{"compound": "the aqueous oxidation of the Si-H bond of Si(SiH3)(OH)2-H (a cluster model of silicon) by peracetic acid", "system": "3 further explicit waters, etchant at 1 mol/L, multistep oxidation", "method": "ωB97M-V/C-PCM//B3LYP-D4", "remark": "this method missed its lab check; the change with temperature is unreliable", "log10 of the reaction rate per bond in 1/s from the Eyring equation at 80 °C with 1 M etchant": -4.8}